Pb2HgO2Cl2 in No. 12 / TASK / calculated bandgap 3.43 eV